First-principles data

Crystal & Symmetry & Case & Theory & Result \\
\hline
Mg$_4$NiPt$_3$ (001) & I4/mmm & terminated by a half layer of NiPt, with 2 Mg beneath & r2SCAN & outer atoms move out from slab middle (Ni) -0.30 Å; outer atoms move out from slab middle (Pt) -0.12 Å \\
Gd3Sn7 & Cmmm & (110) surface, ending in half a plane of Sn over Sn and Gd & r2SCAN & outer atoms move out from slab middle (Sn) 0.11 Å \\
CaRhIn4 & Pmma & (001) surface, ending in Ca over 2 In & r2SCAN & outer atoms move out from slab middle (Ca) -0.18 Å \\
AuSn$_3$Se$_2$ (001) & I4/mmm & Se-terminated, with Sn beneath & r²SCAN+rVV10 & outer atoms move out from slab middle (Se) -0.05 Å \\
Ti(AsO$_4$)F (111) & C2/c & O-terminated, with F and AsO beneath & r2SCAN & outer atoms move out from slab middle (O) 0.41 Å \\
CoPd$_5$ (131) & Cmmm & CoPd$_5$-terminated, with CoPd$_5$ beneath & r2SCAN & outer atoms move out from slab middle (Pd) 0.00 Å; outer atoms move out from slab middle (Co) -0.13 Å \\
Zr3In & Pm-3m & (111) surface, ending in Zr3In over Zr3In & r2SCAN & outer atoms move out from slab middle (Zr) -0.08 Å; outer atoms move out from slab middle (In) 0.10 Å \\
Na$_4$OI$_2$ (001) & I4/mmm & I-terminated, with Na beneath & r2SCAN & outer atoms move out from slab middle (I) 0.06 Å \\
Ba$_6$SnNb$_4$O$_{18}$ (0001) & R$\bar{3}$m & Ba-terminated, with 3 O beneath & r2SCAN & outer atoms move out from slab middle (Ba) -0.24 Å \\
CrTaF$_6$ (001) & I4/mmm & F-terminated, with CrTaF$_4$ beneath & r2SCAN & outer atoms move out from slab middle (F) -0.04 Å \\
Ni3Sn-type LaAl$_3$ (0001) & - & LaAl$_3$-terminated, with LaAl$_3$ beneath & r2SCAN & outer atoms move out from slab middle (La) -0.07 Å; outer atoms move out from slab middle (Al) -0.10 Å \\
BaSr2AlO4F & I4/mcm & (101) surface, ending in half a plane of O2F over Sr, O, BaAl, O, Sr, O2F and Sr & r2SCAN & outer atoms move out from slab middle (O) -0.40 Å; outer atoms move out from slab middle (F) -0.15 Å \\
Cs$_3$Y$_2$Br$_9$ (01$\bar{1}$2) & R$\bar{3}$c & Br-terminated, with Cs beneath & r²SCAN+rVV10 & outer atoms move out from slab middle (Br) -0.07 Å \\
Sr$_2$PdO$_3$ (110) & Immm & terminated by a half layer of O, with Sr$_2$PdO$_2$ beneath & r2SCAN & outer atoms move out from slab middle (O) -0.35 Å \\
BaZn$_{13}$ (110) & Fm$\bar{3}$c & terminated by a half layer of BaZn, with Zn beneath & r2SCAN & outer atoms move out from slab middle (Ba) 0.03 Å; outer atoms move out from slab middle (Zn) -0.01 Å \\
ZnSe & Fm-3m & (210) surface, ending in ZnSe over ZnSe & r2SCAN & outer atoms move out from slab middle (Zn) -0.26 Å; outer atoms move out from slab middle (Se) 0.20 Å \\
C$_{18}$H$_{36}$La$_2$O$_{18}$S$_6$ (01$\bar{1}$) & P$\bar{1}$ & terminated by H (out of CH$_2$), with O, H (out of H$_2$S), a half layer of H, HS (out of H$_2$S), CH (out of CH$_2$) and CO beneath & r²SCAN+rVV10 & outer atoms move out from slab middle (H) 0.06 Å \\
isoferroplatinum (FePt$_3$) & - & (110) slab, terminated by a half layer of FePt, with 2 Pt beneath & r2SCAN & outer atoms move out from slab middle (Fe) -0.25 Å; outer atoms move out from slab middle (Pt) -0.16 Å \\
CaLa2B10O19 & C2 & (100) surface, ending in B over O & r2SCAN & outer atoms move out from slab middle (B) -0.63 Å \\
Sc$_2$TiO$_5$ (010) & Cmc2$_1$ & O-terminated, with O and ScTi beneath & r2SCAN & outer atoms move out from slab middle (O) -0.06 Å \\
PtB (01$\bar{1}$1) & P$\bar{3}$m1 & B-terminated, with Pt beneath & r2SCAN & outer atoms move out from slab middle (B) -0.23 Å \\
HfZr$_2$N (010) & Cmc2$_1$ & Zr-terminated, with Hf beneath & r2SCAN & outer atoms move out from slab middle (Zr) -0.05 Å \\
Ba$_6$Bi$_3$O (110) & Cmc2$_1$ & Ba-terminated, with Bi and Ba beneath & r²SCAN+rVV10 & outer atoms move out from slab middle (Ba) -0.21 Å \\
piemontite (Ca$_2$MnAl$_2$Si$_3$O$_{12}$(OH)) & - & (001) slab, terminated by a half layer of Al, with CaO beneath & r²SCAN+U & outer atoms move out from slab middle (Al) -0.48 Å \\